Crystal  Symmetry  Case  Theory  Remark  Result
RbGa3Te4  Cm  -  r²SCAN+rVV10  -  shear modulus μ 9 GPa; Young's modulus 24 GPa
orthorhombic Li6O2Te(001)  #55  -  r²SCAN  from the mean of two faces 1.5 eV apart  VBM depth below vacuum (semi-local functional) 4.33 eV; CBM depth below vacuum (semi-local functional) 1.78 eV
tetragonal ScCo2P2(102)  #139  -  r²SCAN  -  specific surface energy 1.7 J m-2
tetragonal V5Al17  #139  -  r²SCAN  -  V/N 15 Å^3/atom
rhombohedral Mg6Zr2C(0001)  #166  -  r²SCAN  -  vacuum work function 3.9 eV
Be3GePN5  C2  (311) surface  r²SCAN  may be polar  specific surface energy 2.8 J m-2
orthorhombic W3NiB3(113)  #63  NSP calculation  r²SCAN  -  vacuum work function 5.0 eV
orthorhombic K2ZnH4(001)  #62  -  r²SCAN  -  ionization potential (IP) 4.4 eV
CsNi10Ge6  P4/mmm  -  RPBE  on (001)  potential of zero charge (RPBE) -1.67 V; double-layer capacitance (RPBE) 12.5 μF/cm²
monoclinic NaCaMnV2(PO4)3  #15  -  r²SCAN+U  -  magnetization M 0.0 μB/atom
GaZrTe3  R-3  -  the study of doping limits (r²SCAN+rVV10, against HSE06's band edges)  -  p-type doping limit relative to the valence band maximum -0.11 eV; n-type Fermi-level pinning position below the conduction band edge -0.06 eV
tetragonal Ba4ZrAs4  #137  -  r²SCAN+rVV10  -  bulk modulus K 40 GPa
trigonal Ca5V3O13  #147  NSP calculation  r²SCAN+U  -  D_calc 3.27 g/cm^3
In2(CN2)3  R-3c  -  the study of doping limits (r²SCAN, against HSE06's band edges)  -  p-type doping limit relative to the valence band maximum 1.37 eV; n-type Fermi-level pinning position below the conduction band edge -0.35 eV
MnP-type PtGe  -  -  r²SCAN  -  bulk modulus K 160 GPa
hexagonal Sr4Cd2As2Se3  #194  -  HSE  -  computed VBM–CBM gap 1.7 eV
tetragonal La4Se  #129  -  r²SCAN+rVV10  -  maximum magnetic moment on an individual atom 0.16 μB; magnetic polarization J 0.00 T; absolute value of the spin polarization at EF 0.00 %; energy advantage of parallel spin alignment over the best alternative arrangement -32 meV per magnetic atom
monoclinic Ag11CuV12F72  #10  -  HSE  -  computed band gap in the presence of spin-orbit coupling 0.08 eV
rhombohedral Th2CF  #166  -  r²SCAN+rVV10  -  D_calc 11.40 g/cm^3; energy above the lowest-energy combination of other phases 54 meV per atom; cohesive energy 6.94 eV/atom; Fermi-level density of states 0.43 per eV per atom
triclinic Zn7Ge(SH)8Cl8  #1  -  r²SCAN  -  self-trapping energy EST of a hole 1.13 eV; position of the hole polaron level relative to the valence band edge 2.63 eV
GeSe  Pnma  -  r²SCAN+rVV10  -  mean specific surface energy of the Wulff polyhedron 0.38 J m-2; relative area of the most exposed facet family in the Wulff construction 27 %; flatness of the crystal's equilibrium form 1.22; Wulff shape elongation 1.12; sphericity of the equilibrium crystal shape 0.90; 5 nm particle formation energy -0.162 eV/atom
PtSi  I4/mcm  -  r²SCAN  -  bulk modulus K 137 GPa
trigonal MgB36N36(0001)  #164  -  r²SCAN+rVV10  -  ionization potential (IP) 4.5 eV
Ir8As8Te3Se5  P1  -  r²SCAN+rVV10  -  shear modulus μ 97 GPa; Young's modulus 241 GPa